Simulation summary

SnF4 in I4/mmm, #139 was studied in r2SCAN+rVV10, where its electrons per atom (filled shells, Sn 5s) equals 0.5, its band centre from the valence band top (filled shells, Sn 5s) equals -6.01 eV, its electrons per atom (filled shells, Sn 5p) equals 0.7, its band centre from the valence band top (filled shells, Sn 5p) equals -3.68 eV, its electrons per atom (filled shells, F 2p) equals 5.6 and its band centre from the valence band top (filled shells, F 2p) equals -1.84 eV.
Within r2SCAN+rVV10, Ag2ScCl5 in Cmcm, #63 is found to have a distance to the next valence band of 0.03 eV.
Within r²SCAN, NaCrPu2N4 in Cmcm is found to have a plasma frequency of 0.88 eV, a rms Fermi velocity of 1.14 ×10⁵ m/s, a resistivity times mean free path of 87.3 ×10⁻¹⁶ Ω m², a lowest plasma frequency of 0.72 eV, a highest plasma frequency of 1.09 eV and a resistivity times mean free path along best axis of 59.4 ×10⁻¹⁶ Ω m².
Mg2Au3In in P4/mmm, #123 was studied in r²SCAN (remark: metallic, and in good metals electrons carry most of the heat), where its bulk over shear modulus equals 7.33, its longitudinal sound speed equals 3.00 km/s, its transverse sound speed equals 1.02 km/s, its mean sound speed equals 1.16 km/s, its Debye temperature equals 131 K and its minimum lattice thermal conductivity equals 0.40 W/(m K).
PtAu2Zn2 in Cmmm, #65 was studied in r²SCAN, where its mean Bader charge (Pt) equals -0.70 e, its mean Bader charge (Au) equals -0.31 e and its mean Bader charge (Zn) equals 0.66 e.
V2OF5 in Pc was studied in r2SCAN+U, where its formation energy equals -3.03 eV/atom.
Within r²SCAN, Nb2VSi2 in P4/mbm, #127 is found to have a volume of 15.1 Å³/atom.
K4Na2BiP in P-6m2, #187 was studied in r2SCAN+rVV10, where its volume equals 34.2 Å³/atom.